Simulation summary

Calculations on cyclo-C(CHC)CH(O)CCHCHCH adsorbed on Ru(10-15) with rev-vdW-DF2 yield a net adsorbate charge (Bader partitioning of the electron density) of -1.61 e, a ΔΦ_ads at an area of 1.35 nm² per adsorbate of -0.38 eV and a maximum harmonic vibrational wavenumber of the adsorbate of 3054 cm^-1.
Calculations on SiH₃ on the (101) face of low-cristobalite SiO₂ bearing 4.9 single silanol groups per nm² (coverage 0.61 per nm², intact) with r²SCAN+rVV10 yield a Bader net charge on the adsorbed molecule or its fragments of 0.02 e, a shift in the local vacuum level above the surface upon adsorption of 0.00 eV and a size of the Hirshfeld-partitioned spin moment on the adsorbed species of 0.95 μ_B.
With rev-vdW-DF2, we obtain for CH₂C(C)CH on Mo(111) a net adsorbate charge (Bader partitioning of the electron density) of -1.94 e, a ΔΦ_ads at an area of 1.2 nm² per adsorbate of -0.20 eV and a maximum harmonic vibrational wavenumber of the adsorbate of 2989 cm^-1.
With rev-vdW-DF2, we obtain for atomic O adsorbed on Rh(211) precovered with 15.0 O per nm² (1.07 nm² cell) (remark: the search may have missed a lower arrangement of the layer) a net adsorbate charge (Bader partitioning of the electron density) of -0.70 e, a work function change upon adsorption, ΔΦ of 0.26 eV and a maximum harmonic vibrational wavenumber of the adsorbate of 488 cm^-1.